First-principles data

1. amorphous oxide with a metal composition of In:Ga:Zn = 1:1:4, O atom (bonded to 1 In and 4 Zn; to 1 In and 3 Zn without the defect; 2.76 Å from the defect) at an O vacancy holding two H (charge +2; as one H on metal and a hydroxyl; the missing O was bonded to 1 In and 3 Zn; nearest metals Zn at 1.9 Å, Zn at 2.0 Å, Zn at 2.4 Å, In at 2.6 Å and Ga at 3.1 Å): HSE06 on r²SCAN geometries (remark: such values missed their lab check; a learned potential made the glass) quadrupole coupling C_Q of ¹⁷O 3.71 MHz
2. low-density amorphous InGaZnO4 (5.24 g/cm³), O atom (bonded to 2 Ga and 1 Zn; 3.66 Å from the defect) at an O vacancy holding two H (charge 0; as two H on metals; the missing O was bonded to 2 In and 1 Ga; nearest metals Ga at 1.8 Å, In at 2.3 Å, In at 2.4 Å, Ga at 3.2 Å and Ga at 3.4 Å): HSE06 on r²SCAN geometries (remark: such values missed their lab check; a learned potential made the glass) quadrupole coupling C_Q of ¹⁷O 5.48 MHz
3. fluorine incorporated in place of oxygen in an amorphous oxide of In, Ga and Zn in the atomic ratio 1:3:6, at an O site originally bonded to Ga at 1.85 Å, Zn at 1.96 Å, Zn at 2.05 Å, In at 2.63 Å: DFT (r2SCAN) (remark: a learned potential made the glass; not checked against measurements; one site in one model) transition level below conduction band (+1/-1) -0.60 eV
4. gas-phase electron-impact dissociative ionization e + GaCl3(AsH3) → GaCl2(AsH3)⁺ + Cl + 2e: ωB97M-V//ωB97X-D3(BJ) (remark: not checked against measurements) thermochemical threshold energy at 0 K 11.07 eV
5. Hf0.5Zr0.5O2:Nd (12.5 cat%) in the monoclinic P21/c phase with compensating V_O on 3.12% of sites, stress-free, one quasi-random Hf14Zr14Nd4O62 cell: DFT (r2SCAN) (remark: not checked against measurements) energy relative to the polar Pca21 phase -21.6 meV per formula unit
6. aqueous [Ni(NO3)(OH)(H2O)4], octahedral, triplet, ligand bound by 1 O; ligand, in any protonation state: nitrate: B3LYP-D4/C-PCM with no outer waters bond length from Ni to the ligand's O 2.135 Å, bond length from Ni to hydroxide 1.970 Å, shortest bond length from Ni to water 2.117 Å, longest bond length from Ni to water 2.132 Å
7. bare Cu(111), reaction C2H3O2* + NH3 → AcOH + NH2* at a full inhibitor layer of acetic acid (bound by AcOH → C2H3O2* + ½ H2; 6.7 per nm²), 1.48 nm² cell, gas at 10 Pa: transition-state theory on rev-vdW-DF2//r²SCAN+rVV10 (remark: r2SCAN+rVV10 missed its lab check on layers' densities and losses; includes a rearrangement of the surface; other bonds change too) Arrhenius activation energy of the reaction from the adsorbed state (250 °C) 0.59 eV, log10 of the rate constant of the reaction from the adsorbed state in s⁻¹ (250 °C) 7.0
8. the reaction WO2Cl2* → WOCl2* + O* on Si-terminated tetragonal WSi2(112): harmonic transition-state theory on rev-vdW-DF2 (remark: this method missed its lab check on barriers; an earlier saddle may be higher; it probably has a faster way to split) log10 of the forward rate constant in s⁻¹ (200 °C) 1.3, log10 of the forward rate constant in s⁻¹ (300 °C) 3.3, log10 of the forward rate constant in s⁻¹ (400 °C) 4.8, log10 of the reaction probability per collision from the gas (300 °C) 0.0
9. gas-phase dissociative electron attachment e⁻ + Y(SMe)3 → Y(SMe)2 + SMe⁻: PBE0-D3(BJ)//ωB97X-D3(BJ) (remark: not checked against measurements) thermochemical threshold energy at 0 K 2.11 eV
10. cyclo[C(CH2CH3)(SiH3)CHCHCHCH](ads) → cyclo[C(CH2CH3)(SiH2)CHCHCHCH](ads) + H(ads) over Si-terminated NiSi2 (111): harmonic transition-state theory on rev-vdW-DF2 (remark: this method missed its lab check on barriers) log10 of the forward rate constant in s⁻¹ (200 °C) 3.1, log10 of the forward rate constant in s⁻¹ (300 °C) 5.1, log10 of the forward rate constant in s⁻¹ (400 °C) 6.5, log10 of the backward rate constant in s⁻¹ (300 °C, per site at unit coverages) -0.5, log10 of the reaction probability per collision from the gas (300 °C) -6.3
11. Hf0.5Zr0.5O2/SiO2 (IL)/Si(001), O atom (bonded to 1 Zr at 2.08 Å and 2 Hf at 2.12 to 2.16 Å; 4.4 Å into the amorphous Hf0.5Zr0.5O2 from the SiO2/Hf0.5Zr0.5O2 interface nearest the channel's upper face) in a stack: r²SCAN ΔSCF on HSE06 geometries (remark: atoms' shifts narrowly missed their lab check; one small model of the interface; a final state kept from drawing electrons into an empty level; includes this model's interface dipole) core-level O 1s binding-energy shift (relative to the mean line inside the amorphous SiO2 on the channel's upper face) -1.77 eV
12. pre-reactive complex in the gas-phase insertion reaction of SiHCl3 with SiH2 to give SiH2ClSiHCl2, singlet: PW6B95-D3(BJ)//ωB97X-D3(BJ) (remark: not checked against measurements) enthalpy at 298 K relative to the separated reactants -36.4 kJ/mol
13. hydroxylated α-cristobalite SiO2(101) (single silanols, 4.9 OH/nm²), Si atom (in C4H11O3Si; bonded to 3 O, and to O of the surface) of the adsorbed product of the step O-Si(OEt)3* + H2O → O-Si(OH)(OEt)2* + EtOH (earlier: Si(OEt)4 binds at O-H and loses OEt as EtOH), coverage 0.61 per nm²: r²SCAN on r²SCAN+rVV10 geometries (remark: the product may have lower forms) Bader charge of Si (ground state) 3.21 e, Bader charge of Si (with the core hole, counting its charge) 3.45 e, adsorbate's gain of Bader electrons with the core hole (which overstates the charge transfer) 0.22
14. amorphous oxide with a metal composition of In:Ga:Zn = 4:2:3, O atom (bonded to 1 In and 2 Ga at 1.82 to 2.24 Å), defect-free, quenched sample 4: LAK on r²SCAN geometries (remark: such values missed their lab check; a learned potential made the glass) quadrupole coupling C_Q of ¹⁷O 4.82 MHz
15. Ir(111) with 3.9 Cl per nm² on its terrace, etch step *IrCl2 + *Cl → IrCl3(g) (the Ir is an adatom, and takes Cl from the terrace), 1.02 nm² cell: transition-state theory on rev-vdW-DF2//r²SCAN+rVV10 (remark: not checked against measurements; the products lie above the transition state) log10 of the rate constant of crossing the barrier in s⁻¹ (25 °C) 2.9, log10 of the rate constant of crossing the barrier in s⁻¹ (250 °C) 6.8, log10 of the rate constant of crossing the barrier in s⁻¹ (600 °C) 8.9
16. W in Im-3m, crystal surface cut parallel to the (3 2 -1) plane, unreconstructed, vicinal to (110): RPBE on rescaled PBEsol geometries (remark: not checked against measurements) work function 4.28 eV
17. gas-phase addition reaction Ru[C(CH2)3](CO)2 + CH4 → RuH(CH3)[C(CH2)3](CO)2, tmm: trimethylenemethane: CCSD(T)//ωB97X-D3(BJ) (remark: the same calculation in ωB97M-V missed its lab check on transition metals' reaction enthalpies; a species has a lower, rearranged form) reaction enthalpy at 298 K 189.7 kJ/mol
18. freestanding (111)-oriented ZrO2 thin film 5 cation layers thick, cut from the ferroelectric orthorhombic Pca2_1 phase, polar axis c, with 1 × (3 O replaced by 2 N) on each face per 46 Å² cell: r²SCAN+rVV10 (remark: not checked against measurements; includes the effect of the field from its faces' net charge; it may have no barrier to the lower form; only metastable) excess energy per surface area (mean of both faces, relative to the crystal and free NH3 and H2O at 0 K) 3.420 J/m², energy relative to the bulk monoclinic (P21/c) phase and free NH3 and H2O at 0 K 1011.5 meV per cation, energy change from the bare film (per 3 O replaced by 2 N, taking up NH3 and giving off H2O, negative if favorable) 5.230 eV, energy above the lowest structure found for this film 4 meV per cation
19. wurtzite GaN in P63mc, F on N's site next to a vacancy of Ga, charge 0, spin 1/2, about C1 symmetry, nucleus: N with 4 Ga at 1.95 to 1.96 Å, 2.98 Å from the atom with the most spin: hybrid DFT (HSE06) isotropic ¹⁴N hyperfine coupling a 4.68 MHz, axial ¹⁴N hyperfine coupling b (A∥ = a + 2b) 2.15 MHz, quadrupole coupling eQVzz/h of ¹⁴N 0.10 MHz, field-gradient asymmetry η 0.58, net spin on the atom (in its Voronoi cell) 0.037 electrons, net s spin on the atom (in its PAW sphere) 0.002 electrons
20. β-ZrF4 (-111) surface, reaction Zr* + 4 F* + Hhfac(g) → Zr vacancy + ZrF3(hfac)(g) + HF(g) at a top Zr atom (originally bonded to 6 F), 1.80 nm² cell: RPBE//r²SCAN+rVV10 (remark: r2SCAN+rVV10 missed its lab check on which materials etch) overall reaction energy per atom removed 0.76 eV
21. Pt in Fm-3m, in shear on (110) along [001], other stresses relaxed: DFT (r2SCAN) (remark: a lower, probably false magnetic state was set aside) strain normal to the plane (at 1.4% shear strain) 0.0 %, strain normal to the plane (at 3.5% shear strain) -0.2 %
22. polar orthorhombic (Pca21) ZrO2 with Gd on 6.25% of the cation sites, Ti on 3.12% of the cation sites and compensating vacancies on 1.56% of the O sites, stress-free, one quasi-random Zr29Gd2TiO63 cell, lowest unconstrained path found for polarization reversal in 32 formula units: DFT (LDA) (remark: not checked against measurements) switching barrier 11.1 meV per formula unit
23. amorphous oxide with a metal composition of In:Ga:Zn = 3:1:2, O atom (neighbours Ga at 1.81 Å (which has 4 O), In at 2.08 Å (6 O), In at 2.24 Å (5 O); 3.18 Å from the defect) at interstitial H (charge -1; as H on metal; nearest metals In at 1.7 Å, In at 3.1 Å, In at 3.3 Å, Ga at 3.6 Å and Zn at 3.7 Å): r²SCAN ΔSCF (remark: not checked against measurements; a learned potential made the glass; usually not the lowest form at this charge; without the cell's charged background, about 0.2 eV higher per unit of positive charge) core-level O 1s binding-energy shift (relative to its element's mean in the defect-free film) -0.24 eV
24. C in Fd-3m, interstitial H: hybrid DFT (HSE06) (remark: not checked against measurements) emission width at 300 K (electron capture at charge +1) 0.89 eV